Computed values

At the DFT (PBEsol) level, Nb2ZrMoO8 (Pmm2) (+1.5% uniaxial strain along [010]) (remark: doubtful: the cells may be in different spin or electronic states, so their differences needn't come from the stated change) shows a density of states within about 0.4 eV of the Fermi level of 0.583 states/eV per atom, a spin polarisation near the Fermi level of -12.05 %, a largest spin moment on one atom of 1.549 μB and an energy relative to the unstrained cell of -19.72 meV/atom.

According to GLLB-SC, ordered Ge0.25Si0.75O2 (C2, no. 5) (-1% biaxial strain in the (001) plane) has a hole mass (harmonic mean over directions) of 2.760 m_e.

At the DFT (PBE) level, ordered LiTa0.5Nb0.5O3 (C2, no. 5) (+0.75% biaxial strain in the (001) plane) shows a volume of 12.8 Å³ per atom.

According to DFT-LDA, C1 N2 Ti3 (P2_1/m, no. 11) (-3% biaxial strain in the (001) plane) has a density of states within about 0.4 eV of the Fermi level of 0.320 states/eV per atom, an energy relative to the unstrained cell of 35.67 meV/atom and a mean in-plane stress, positive in tension of -21.51 GPa.